Simulation summary

We ran r²SCAN on tellurium substituting for arsenic (site 2 of 5) in ordered In0.6Al0.4As (#8) (1/15 substitution) and found that its substitution energy is 1.1 eV.
We ran SCAN on platinum substituting for cobalt in cobalt disilicide (CoSi2) (#166) ((111)-oriented, in-plane biaxial strain of -1%, 1 of 8 sites doped) (remark: doubtful: it includes the strain energy of another functional's geometry) and found that its substitution energy is -0.5 eV.
When tin substituting for arsenic in Sb3AsSe3 (#160) (1/4 substitution) is calculated with PBEsol+D3(BJ) (remark: doubtful: it includes the strain energy of another functional's geometry), the substitution energy is -0.2 eV.
When gallium substituting for germanium in ordered Sn0.5Ge0.25Si0.25O2 (#65) (1/4 substitution) is calculated with SevenNet-l3i5 (machine-learned potential), the substitution energy is -0.1 eV.